| Crystal | Space group | Functional | Remark | Energy with respect to the hexagonal close-packed structure [meV atom⁻¹] |
|---|---|---|---|---|
| Ti | Im-3m, cubic | PET-OMat-S (machine-learned potential) | - | 100.5 |
| beta-Co | - | WC | doubtful: it includes the strain energy of another functional's geometry | 22.25 |
| face-centered cubic Tl | - | SCAN | doubtful | 22.56 |
| bcc Hf | - | MACE-MPA-0 (machine-learned potential) | - | 188.7 |
| bcc Ru | - | GFN1-xTB (tight binding) | - | 561.0 |
| Cu | Fd-3m | GFN1-xTB (tight binding) | - | 63.85 |
| body-centered cubic Al | - | DFT (PBEsol) | doubtful | 71.22 |
| Cd | Im-3m | DFT-LDA | doubtful: it includes the strain energy of another functional's geometry | 87.62 |
| Pd | Im-3m, cubic | MEAM (force field) | - | 149.5 |
| bcc La | - | CHGNet 0.3.0 (machine-learned potential) | - | -15.36 |
| bcc Ag | - | PBE+D3(BJ) | doubtful: it includes the strain energy of another functional's geometry | 28.01 |
| bcc Pt | - | DFT (PBEsol) | doubtful: it includes the strain energy of another functional's geometry | 46.16 |